DFT results

transition-state theory on r²SCAN+rVV10 run on isolated platinum adatom on a two-layer pseudomorphic platinum film on the (111) surface of iridium (remark: not checked against measurements; the added element's arrangement is assumed) finished: rate per path of hopping in the easiest direction (25 °C) = 4.6e+07 s⁻¹, rate per path of hopping in the easiest direction (100 °C) = 3.9e+08 s⁻¹, rate per path of hopping in the easiest direction (250 °C) = 4.4e+09 s⁻¹, rate per path of hopping in the easiest direction (400 °C) = 1.7e+10 s⁻¹
r²SCAN ΔSCF on HSE06 geometries run on a-ZrO2/a-SiO2 stack, mean line of the regular Si atoms inside the amorphous SiO2 in a stack (remark: one small model of the interface) finished: core-level Si 2p binding energy (from the valence band maximum of amorphous ZrO2, calibrated to one measured line) = 100.83 eV
HSE06 on r²SCAN geometries run on amorphous indium gallium zinc oxide with an atomic ratio of In:Ga:Zn = 1:1:4, In atom (neighbours O at 2.09, 2.12, 2.17, 2.19, 2.35 and 2.46 Å; nearest metal Zn at 2.97 Å; 3.96 Å from the defect) at interstitial H (charge +1; as a hydroxyl; nearest metals Zn at 2.4 Å, Ga at 2.5 Å, Zn at 2.7 Å, Zn at 2.7 Å and Zn at 2.7 Å) (remark: such values missed their lab check, which had only other elements; a learned potential made the glass; includes a lasting rearrangement of the glass) finished: quadrupole coupling C_Q of ¹¹⁵In = 294 MHz, field-gradient asymmetry η = 0.47
RPBE ΔSCF on r²SCAN+rVV10 geometries run on TiN(100) (clean surface), Ru atom (in C5H5Ru; bonded to 5 C, and to N of the surface) of the adsorbed product of the step RuCp2 → Ru(C5H5)* + C5H5*, coverage = 0.86/nm2 (remark: not checked against measurements; the product may have lower forms; less sure for a transition metal in a compound) finished: core-level Ru 3d5/2 binding-energy shift (relative to Ru bonded to 10 C in gaseous RuCp2, after adding the adsorbate-free surface's work function) = -3.49 eV
RPBE run on Al (aluminum) [#225], migration of a substitutional Zr impurity atom into a neighboring V_Al, hop length 2.83 Å, hop vector (0, 0.5, 0.5) in units of the lattice vectors a, b, c (remark: not checked against measurements) finished: energy barrier = 0.93 eV
B2GP-PLYP-D3(BJ)//ωB97X-D3(BJ) run on gas-phase dissociative electron attachment e⁻ + Sn(iPr)(NMe2)3 → Sn(iPr)(NMe2)2 + NMe2⁻ (remark: not checked against measurements) finished: thermochemical threshold energy at 0 K = 2.07 eV
harmonic transition-state theory on optB88-vdW//rev-vdW-DF2 run on RuH2(PF3)4* + H* → RuH(PF3)4* + H2* on Al-terminated RuAl(100) (remark: the same calculation in rev-vdW-DF2 missed its lab check on barriers) finished: log10 of the forward rate constant in s⁻¹ (200 °C, per site at unit coverages) = 11.9, log10 of the forward rate constant in s⁻¹ (300 °C, per site at unit coverages) = 12.0, log10 of the forward rate constant in s⁻¹ (400 °C, per site at unit coverages) = 12.0, log10 of the backward rate constant in s⁻¹ (300 °C, per site at unit coverages) = 1.8
RPBE run on CaF2 [Fm-3m], fluorite-type structure, in shear on (111) along [11-2], other stresses relaxed finished: true shear stress (at 1.4% shear strain) = 0.52 GPa, true shear stress (at 3.5% shear strain) = 1.28 GPa, true shear stress (at 7% shear strain) = 2.48 GPa, true shear stress (at 10.5% shear strain) = 3.51 GPa, true shear stress (at 14% shear strain) = 4.33 GPa, true shear stress (at 15.8% shear strain) = 4.54 GPa
optB88-vdW//rev-vdW-DF2 run on AlHBr2(ads) on Al3Sc(111) with Al/Sc termination (remark: the same calculation in rev-vdW-DF2 missed its lab check; some starts fell apart, so it may be short-lived) finished: adsorption energy (negative if bound) = -1.93 eV, formation energy (against Al(s), HBr(g) and H2(g)) = -3.81 eV
PBEsol run on Zn-doped m-HfO2 (P21/c), 9.38 cat% Zn, with 4.69% compensating O vacancies, fully relaxed Hf29Zn3O61 supercell, one special quasi-random structure (remark: not checked against measurements) finished: shortest edge of the pseudocubic cell = 5.113 Å, middle edge of the pseudocubic cell = 5.129 Å, longest edge of the pseudocubic cell = 5.274 Å
r²SCAN+rVV10 run on adsorbate-free Rh (111) facet, surface Rh atom (bonded to 9 Rh, and to C of the adsorbate; 0.1 Å above the adsorbate-free surface's top heavy atom) beside intact adsorbed hexafluoroacetylacetone (enol), coverage = 1.01/nm2 finished: shortest bond length Rh-Rh = 2.66 Å, longest bond length Rh-Rh = 2.77 Å, bond length Rh-C (to the adsorbate) = 2.12 Å
B2GP-PLYP-D3(BJ)//ωB97X-D3(BJ) run on the gas-phase dissociative ionization e⁻ + AuCl(PH3) → Au(PH3) + Cl⁺ + 2 e⁻ (remark: not checked against measurements) finished: thermochemical threshold energy at 0 K = 17.33 eV
r²SCAN (VASP) run on Si (silicon) [#194], interstitial He at the I3 (T2) stacking fault on (0001), charge state 0 (remark: not checked against measurements) finished: segregation energy (on the lowest site in or beside the fault, negative if bound) = -0.003 eV
transition-state theory on r²SCAN+rVV10 run on bare (0001) face of cobalt, tricarbonyl(2,3-dimethylbutadiene)ruthenium adsorbed, 0.84 nm² supercell, gas pressure 10 Pa finished: log10 of the equilibrium fractional coverage by the intact molecule, ignoring reactions (250 °C) = 0.0
PBEsol on HSE06 geometries run on ordered Hf0.5Zr0.5O2 [#7], Cu substitutional on Hf, polar orthorhombic phase, Hf and Zr in alternate (001) planes, charge -2, spin 1/2, about C1 symmetry, nucleus: O with 2 Zr at 2.12 to 2.26 Å and 2 Hf at 2.13 to 2.25 Å, 4.45 Å from the atom with the most spin finished: isotropic ¹⁷O hyperfine coupling a = -2.10 MHz, axial ¹⁷O hyperfine coupling b (A∥ = a + 2b) = -1.38 MHz, quadrupole coupling eQVzz/h of ¹⁷O = -1.47 MHz, net spin on the atom (in its Voronoi cell) = 0.008 electrons
ωB97M-V//ωB97X-D3(BJ) run on gas-phase dissociation GaCl2(Me-amd)⁺ → GaCl2⁺ + Me-amd, Me-amd: N,N'-dimethylacetamidinato (remark: not checked against measurements) finished: dissociation energy at 0 K = 4.01 eV
PBEsol ΔSCF on r²SCAN+rVV10 geometries run on surface-hydroxylated (0001) α-Al2O3 (areal density of bridging OH = 15.3 nm⁻²), surface O atom (bonded to 2 Al, and to Mo of the adsorbate; level with the adsorbate-free surface's top heavy atom; one of 3 alike) beside the adsorbed product of the step O-H* + (O)2MoF4* → (O)3MoF3* + HF (earlier: MoF6 binds at O-H and loses F as HF, then the grafted group loses F as HF to another O-H), coverage = 0.73/nm2 (remark: its lab check passed, but had no case like this; the product may have lower forms) finished: core-level O 1s binding energy (from the vacuum level of the adsorbate-free surface, calibrated to one measured line) = 534.99 eV, core-level O 1s binding-energy shift (relative to the substrate's own line) = 0.65 eV
HSE06 (partly with r²SCAN force constants) + T-matrix and Boltzmann transport run on α-Ga2O3 [R-3c], In on Ga's site, neutral, 1e20 defects/cm³ (remark: the same calculation in r2SCAN missed its lab check) finished: mean phonon-defect scattering rate from the mass change alone (1.5 THz) = 0.12 ns⁻¹, mean phonon-defect scattering rate from the mass change alone (2 THz) = 0.50 ns⁻¹, mean phonon-defect scattering rate from the mass change alone (3 THz) = 6.2 ns⁻¹, mean phonon-defect scattering rate from the mass change alone (4 THz) = 27 ns⁻¹, mean phonon-defect scattering rate from the mass change alone (6 THz) = 20 ns⁻¹, mean phonon-defect scattering rate from the mass change alone (8 THz) = 20 ns⁻¹
HSE06 run on O dangling bond (backed by one Si) with Cl in place of the O near the interface of SiO2 on Si(001) (model 3), within non-crystalline SiO2, 5.4 Å from interface no. 1 (remark: one site in one model; shallow levels aren't counted) finished: stable charge across the gap of Si = 0.00 e
r2SCAN run on the Σ7 (21-30)[0001] symmetric tilt grain boundary in hcp Zr (remark: a lower structure may exist; may depend on the cell's size) finished: shortest Zr-Zr distance = 2.87 Å
RPBE//r²SCAN+rVV10 run on Si0.5Ge0.5(100)-(2×1), with one Cl on each dimer atom, etch step (*Si)SiCl3 + HCl(g) → *SiH + SiCl4(g) (HCl breaking the last Si-Si back bond; once the site has reacted with 2 Cl2), in-plane supercell area: 1.22 nm2 (remark: r2SCAN+rVV10 missed its lab check on barriers; a barrierless path may exist; a higher saddle may lie on the way; includes the strain of a crowded layer; one random arrangement of the alloy; other bonds change too; the saddle covers only a later part of the step) finished: activation barrier (from the start of the path) = 1.64 eV, transition-state energy (relative to the separated reactants) = -0.64 eV
r²SCAN + T-matrix and Boltzmann transport run on cubic gallium phosphide, C substitutional on Ga, BTE-RTA, T = 300 K, off-centre C with q = -1, n_def = 1 × 10^20 cm^-3, phonon–electron scattering omitted (remark: this method missed its lab check on dopants that give free carriers; the defect's scattering is probably a little low) finished: phonon frequency (below which 50% of the heat is carried) = 1.5 THz, phonon mean free path (below which 50% of the heat is carried) = 540 nm
r2SCAN run on amorphous In-Zn-O with In:Zn = 1:1, O atom (bonded to 3 In and 1 Zn; 2.95 Å from the defect) at an O vacancy holding two H (charge +2; as one H on metal and a hydroxyl; the missing O was bonded to 4 In; nearest metals In at 2.0 Å, In at 2.1 Å, In at 2.4 Å, In at 2.6 Å and In at 3.5 Å) (remark: not checked against measurements; a learned potential made the glass; without the cell's charged background, about 0.2 eV higher per unit of positive charge; with the core hole its sign may differ) finished: initial-state O 1s binding-energy shift (relative to its element's mean in the defect-free film) = 0.38 eV, initial-state O 1s binding-energy shift (relative to the same atom without the defect) = 0.03 eV
PBEsol on HSE06 geometries run on m-hafnium oxide, N substitutional on O neighboring a Si substitutional on Hf, charge +2, spin 1/2, on the O site with 3 Hf at a mean 2.08 Å, about C1 symmetry, nucleus: Hf with 6 O at 2.04 to 2.24 Å and 1 N at 2.22 Å, 2.22 Å from the atom with the most spin (remark: the isotropic part lacks core polarization) finished: isotropic ¹⁷⁷Hf hyperfine coupling a = -8.94 MHz, axial ¹⁷⁷Hf hyperfine coupling b (A∥ = a + 2b) = -0.55 MHz